Calculated properties

formula	space group	functional	volume [Å³ per atom]
hafnium oxysulfide	I4/m	r2SCAN+rVV10	18